At the DFT (r2SCAN) level, polar orthorhombic (Pca21) Hf0.5Zr0.5O2 with Y on 6.25% of the cation sites and compensating vacancies on 1.56% of the O sites ((111) film at 0% biaxial strain, one quasi-random Hf15Zr15Y2O63 cell, single domain, axis 1 the long one and 3 along the polarization as counted from fluorite) (remark: not checked against measurements) shows a piezoelectric tensor component e33 of -1.18 C/m2, a piezoelectric tensor component e31 of -1.49 C/m2, a piezoelectric tensor component e32 of -1.51 C/m2, a piezoelectric tensor component e15 of -0.23 C/m2 and a piezoelectric tensor component e24 of 0.66 C/m2.
At the r2SCAN+rVV10//rev-vdW-DF2 level, gaseous Al2(C4H7O3)2(Me)4 in the saturated vapor over solid Al2(C4H7O3)2(Me)4 (C4H7O3 has SMILES COC(=O)C(C)[O-]) (molecular crystal, space group P21/c, 2 formula units per primitive cell, hypothetical packing copied from the Ga analogue) (remark: the same calculation in rev-vdW-DF2 missed its lab check on differences between like compounds; melting and decomposition are ignored) shows a mole fraction in the saturated vapor at a total pressure of 1 Torr of 0.95.
At the DFT (r2SCAN) level, wurtzite-structure GaN with 12.5% cation-site occupancy by silicon and 4.17% charge-compensating metal-site vacancies (stress-free, one quasi-random Ga40Si6N48 cell, single domain) (remark: not checked against measurements) shows an elastic stiffness constant C11 of 349 GPa, an elastic stiffness constant C12 of 124 GPa, an elastic stiffness constant C13 of 89 GPa, an elastic stiffness constant C33 of 379 GPa and an elastic stiffness constant C44 of 96 GPa.
According to DFT (r2SCAN), Mg on Ti's site in cubic SrTiO3 (Pm-3m) has a nearest-neighbour Mg–O distance, charge state 0 of 1.93 Å, an off-centre displacement of the Mg atom at charge 0 of 0.21 Å, a nearest-neighbour Mg–O distance, charge state -2 of 2.02 Å and an off-centre displacement of the Mg atom at charge -2 of 0.00 Å.